Calculated properties

cubic Y2O3, H–Hf complex (H_i–Hf_Y), charge -1, spin 1/2, on the Y site with 6 O at a mean 2.28 Å, about C1 symmetry, nucleus: Y with 6 O at 2.25 to 2.38 Å, 3.8 Å from the atom with the most spin by HSE06 (remark: hardly checked against measurements for such a metal; the orbital term is left out, and may be large; the isotropic part lacks core polarization) -> isotropic ⁸⁹Y hyperfine coupling a -31.9 MHz, axial ⁸⁹Y hyperfine coupling b (A∥ = a + 2b) -3.36 MHz